Calculated properties

[HSE] cubic SrY2O4 (strontium yttrium oxide) [Fd-3m], point defect In_Y, substituted fraction x = 1/8: substitution energy = 5.41 eV